Simulation summary

cadmium metastannate (C2/m, no. 12) by GGA-PBE -> a 13.97 angstrom, unit-cell parameter b 3.336 angstrom, cell parameter along the c axis 6.498 angstrom, crystal density 6.351 g/cc, mean nearest-neighbor separation 2.070 angstrom, conventional unit-cell parameter β 105.4 degrees; vs experiment: CdSnO3 (perovskite type, Pnma): density 7.615 g/cm³ (X-ray cell volume)
Ni3Ag3Sn2 (Pmm2, no. 25) by GGA-PBE -> a 4.457 angstrom, unit-cell parameter b 5.687 angstrom, cell parameter along the c axis 5.114 angstrom, crystal density 9.442 g/cc, mean nearest-neighbor separation 2.689 angstrom
Sn3GeO4 (Cm, no. 8), under uniaxial strain of +2% in the [001] direction by rev-vdW-DF2 -> a 5.349 angstrom, unit-cell parameter b 5.349 angstrom, cell parameter along the c axis 9.650 angstrom, crystal density 5.926 g/cc, mean nearest-neighbor separation 2.191 angstrom, shortest bond length from O to its first coordination sphere 2.125 angstrom
Ge4SSeTe2 (Pm, no. 6), (010) biaxial strain, ε = -0.5% by GGA-PBEsol -> a 4.130 angstrom, unit-cell parameter b 4.013 angstrom, cell parameter along the c axis 11.40 angstrom, crystal density 5.777 g/cc, mean nearest-neighbor separation 2.659 angstrom, shortest bond length from Se to its first coordination sphere 2.638 angstrom